DFT results

We ran HSE03 on cubic PtGe2 (space group Fm-3m) (constrained to the PtSn2 lattice) (remark: doubtful) and found that its mean Fermi velocity is 8.442 10⁵ m/s.
When tetragonal Sr2Ag (space group I4/mmm) is calculated with LDA, the mean Fermi velocity is 4.130 10⁵ m/s.
When TiC (space group P-6m2) is calculated with r2SCAN (remark: doubtful), the mean Fermi velocity is 2.520 10⁵ m/s.
We ran HISS on cubic Ca3Cd (space group Pm-3m) (remark: doubtful) and found that its mean Fermi velocity is 5.153 10⁵ m/s.